{"compound": "α-quartz SiO2", "system": "S_O-V_O, μ_tot(q = 0) = 0 μB, μ_tot(q = -1) = 1 μB", "method": "HSE06", "remark": "the same atoms are lower as another defect", "E(0/−1) - E_VBM [eV]": 7.55, "E_CBM - E(0/−1) [eV]": 0.27}
{"compound": "elementary step CH3N(CH3)CH2CHN(CH2)CH2* + * → CH2CHN(CH2)CH2* + N(CH3)2* on Si-terminated NiSi2(111)", "method": "rev-vdW-DF2", "remark": "this method missed its lab check", "forward activation barrier from the adsorbed reactant [eV]": 0.96}
{"compound": "amorphous In-Ga-Zn-O (In:Ga:Zn = 2:2:1)", "system": "O atom (bonded to 2 In, 1 Ga and 1 Zn at 1.92 to 2.29 Å), defect-free, melt-quenched sample 5", "method": "r2SCAN with semicore states", "remark": "such values missed their lab check; a learned potential made the glass", "¹⁷O quadrupolar coupling constant C_Q [MHz]": -2.42}
{"compound": "amorphous WO3 with an OH density of 4.1 nm⁻², as a model of native W oxide", "system": "reaction O-H* + MoCl5 → O-MoCl4* + HCl at a full inhibitor layer of butylphosphonic acid (bound by BuPO3H2 + OH* → PC4H10O3* + H2O; 1.4 per nm²), 1.46 nm² of surface per supercell", "method": "rev-vdW-DF2//r2SCAN+rVV10", "remark": "not checked against measurements; from a constrained structure, not a true saddle; one patch of a glass that a learned potential made; the products lie above the transition state", "transition-state energy relative to the separated reactants [eV]": 0.21, "TS energy on the inhibited surface relative to that on the uninhibited surface, each at its best site [eV]": 0.31}
{"compound": "amorphous In-Ga-Zn-O (In:Ga:Zn = 4:1:1)", "system": "O atom (bonded to 4 In; 2.34 Å from the defect) at interstitial H (charge +1; as a hydroxyl; nearest metals In at 2.7 Å, In at 2.7 Å, In at 2.8 Å, In at 3.0 Å and In at 3.1 Å)", "method": "HSE06 on r2SCAN geometries", "remark": "such values missed their lab check; a learned potential made the glass; the structure isn't a minimum in HSE06; includes a lasting rearrangement of the glass", "¹⁷O quadrupolar coupling constant C_Q [MHz]": 3.26}
{"compound": "N occupying the oxygen site in amorphous 2:1:2 In-Ga-Zn oxide", "system": "O site originally coordinated by two Ga (1.82, 1.85 Å) and one Zn (1.98 Å), Fermi level at the CBM, referenced to ½N2 and ½O2", "method": "HSE06", "remark": "a learned potential made the glass; not checked against measurements, and a related check on crystals missed; a single hole may be bound too weakly; one site in one model", "E_f (q = 0) [eV]": 4.61}
{"compound": "bare molybdenum(110)", "system": "reaction MoCl5 → MoCl4* + Cl* at a full inhibitor layer of phenol (bound by phenol → C6H5O* + ½ H2; 2.6 per nm²), 1.54 nm² of surface per supercell", "method": "r2SCAN+rVV10", "Bader charge of the reacting Cl atom at the transition state [e]": -0.66}
{"compound": "non-crystalline Al2O3 with 7.2 surface OH groups per square nanometer", "system": "reaction CoCp(CO)2 → Co(C5H5)(CO)* + CO (CoCp(CO)2 = dicarbonyl(cyclopentadienyl)cobalt), 1.11 nm² of surface per supercell", "method": "rev-vdW-DF2//r2SCAN+rVV10", "remark": "r2SCAN+rVV10 missed its lab check on barriers; includes a surface proton's move; one patch of a glass that a learned potential made; the slab has a lower form", "E_a from the adsorbed state [eV]": 1.66}
{"compound": "a-InZnO (In:Zn = 5:1)", "system": "In atom (neighbours O at 2.06, 2.09, 2.13, 2.16 and 2.35 Å; nearest metal In at 3.24 Å; 2.16 Å from the defect) at an O vacancy (charge +1; the missing O was bonded to 3 In; nearest metals In at 1.8 Å, In at 2.0 Å, In at 2.2 Å, In at 3.6 Å and In at 3.6 Å)", "method": "HSE06 on r2SCAN geometries", "remark": "not checked against measurements; a learned potential made the glass; this method's Ga and In couplings were 30 to 70% too small in two measured radicals; the isotropic part lacks core polarization; this form is never the stable one in HSE06", "isotropic hyperfine constant A_iso of ¹¹⁵In [MHz]": -1.0, "¹¹⁵In hyperfine interaction along the principal axis of weakest coupling [MHz]": -15.5, "principal ¹¹⁵In hyperfine coupling constant of intermediate magnitude [MHz]": -19.7, "largest-magnitude principal value of the ¹¹⁵In hyperfine tensor [MHz]": 32.3}
{"compound": "elementary step Ru(PF2)(PF3)* + * → Ru(PF2)* + PF3* on Ru(0001)", "method": "r2SCAN+rVV10//rev-vdW-DF2", "remark": "this method puts whole depositions too far uphill", "ΔE of reaction with adsorbates at infinite separation [eV]": 0.14}
{"compound": "Si0.5Ge0.5(100)-(2×1) with its dimer atoms each bearing one Cl", "system": "etch step (*Si)2(*SiCl)GeCl + Cl(g) → Ge-Cl-Si, with the radical bridging the two atoms whose bond has parted (Cl• breaking the Ge-Si dimer bond, from the Ge side), starting geometry around one Ge atom: Ge-Cl bond of 2.16 Å, Ge-Si bonds of 2.40, 2.41 and 2.46 Å, in a cell of 1.22 nm²", "method": "r2SCAN+rVV10", "remark": "not checked against measurements; its electronic state is in doubt; one random arrangement of the alloy; other bonds change too; without the halogen atom's spin-orbit coupling", "reaction energy from the separated reactants to the product [eV]": -1.52}
{"compound": "SiI3 on Si-terminated HfSi(210) (b < c < a setting)", "method": "RPBE//rev-vdW-DF2", "remark": "the same calculation in rev-vdW-DF2 missed its lab check; an adsorbate has partly split; some starts fell apart, so it may be short-lived", "formation energy relative to HI(g), SiH4(g) and H2(g) [eV]": -3.11}
{"compound": "isolated K atom on a suspended pristine GaSe monolayer", "system": "at its final position after adsorption", "method": "r2SCAN+rVV10", "remark": "this method missed its lab check", "distance from the sheet's mid-plane [Å]": 4.79}
{"compound": "amorphous In-Ga-Zn-O (In:Ga:Zn = 10:1:1)", "system": "In atom (with a share of the trapped electrons; neighbours O at 2.21, 2.22, 2.22 and 2.29 Å; nearest metal Zn at 3.04 Å; 1.96 Å from the defect) at an O vacancy (charge 0; the missing O was bonded to 3 In; nearest metals In at 2.0 Å, In at 2.1 Å, In at 2.3 Å, In at 2.9 Å and Zn at 3.2 Å)", "method": "r2SCAN ΔSCF", "remark": "not checked against measurements; a learned potential made the glass; it may ionize in a larger cell", "ΔE_B(In 3d) with respect to the pristine-film In average [eV]": -0.06}
{"compound": "amorphous InGaZnO4 quenched at 3 K/ps", "system": "In atom (neighbours O at 2.07, 2.09, 2.10, 2.10 and 2.24 Å; nearest metal Zn at 3.10 Å), defect-free, melt-quenched sample 2", "method": "HSE06 ΔSCF on r2SCAN geometries", "remark": "not checked against measurements; a learned potential made the glass", "ΔE_B(In 3d) with respect to the pristine-film In average [eV]": -0.08}
{"compound": "GaN (P63mc) with Ge on 2.78% of the N sites (1.2×10²¹ cm⁻³)", "system": "periodic array of neutral dopants, at the undoped r2SCAN lattice, no spin-orbit coupling", "method": "HSE06 on r2SCAN geometries", "remark": "not checked against measurements", "calculated mean energy of the majority-spin Ge p level in the gap (above the valence band edge) [eV]": 1.07, "calculated bottom of the majority-spin Ge p level in the gap (above the valence band edge) [eV]": 0.84, "calculated top of the majority-spin Ge p level in the gap (above the valence band edge) [eV]": 1.31, "occupancy f of the majority-spin gap level with Ge p character [%]": 100, "share on Ge of the majority-spin Ge p level in the gap [%]": 30}